DFT results

Within DFT (PBEsol), rhombohedral BaAgCl6 (space group R-3m, No. 166) is found to have a density of states within about 0.2 eV of the Fermi level of 0.331 states/eV per atom.

rhombohedral WRu4NiAl2 (space group R-3m, No. 166) (-1.2% (10-10) biaxial strain) was studied in HSEsol, where its density of states within about 0.2 eV of the Fermi level equals 0.449 states/eV per atom.

monoclinic IrHgO4 (space group P2/m, No. 10) was studied in DFT (PBEsol), where its density of states within about 0.2 eV of the Fermi level equals 0.700 states/eV per atom.

tetragonal BaIrGa6 (space group P4/mmm, No. 123) was studied in SG4, where its density of states within about 0.2 eV of the Fermi level equals 0.365 states/eV per atom.

hexagonal Zr3O (space group P6322, No. 182) (-0.5% (0001) biaxial strain) was studied in TASK, where its density of states within about 0.2 eV of the Fermi level equals 0.541 states/eV per atom.

1T-niobium(IV) sulfide (space group P-3m1, No. 164) was studied in hybrid DFT (HSE06), where its density of states within about 0.2 eV of the Fermi level equals 0.416 states/eV per atom and its mean Fermi velocity equals 6.242 10⁵ m/s.

Within DFT (PBEsol), C15 NbCr2 (ε_[110] = +2%, uniaxial) is found to have a density of states within about 0.2 eV of the Fermi level of 1.162 states/eV per atom, an energy relative to the unstrained cell of 2.817 meV/atom and a uniaxial stress, positive in tension of 3.761 GPa.

PtIn3 (space group I4/mmm) was studied in DFT (PBEsol), where its density of states within about 0.2 eV of the Fermi level equals 0.434 states/eV per atom and its mean Fermi velocity equals 9.083 10⁵ m/s.

cubic Ti3IrN (space group Pm-3m, No. 221) was studied in hybrid DFT (HSE06), where its density of states within about 0.2 eV of the Fermi level equals 0.376 states/eV per atom.

Mn2MoN (space group R-3m) was studied in N12 (remark: not the ground state), where its density of states within about 0.2 eV of the Fermi level equals 0.972 states/eV per atom, its mean Fermi velocity equals 2.937 10⁵ m/s, its spin polarisation near the Fermi level equals -0.95 %, its largest spin moment on one atom equals 1.415 μB and its energy relative to the P-6m2 structure equals 62.75 meV/atom.

Within DFT (r2SCAN), orthorhombic MoOs3 (space group Pmmn, No. 59) (same cell size and shape as CrOs3) is found to have a density of states within about 0.2 eV of the Fermi level of 0.690 states/eV per atom.

tetragonal SrCu4Sb4 (space group I4/m, No. 87) was studied in DFT (r2SCAN), where its density of states within about 0.2 eV of the Fermi level equals 0.282 states/eV per atom.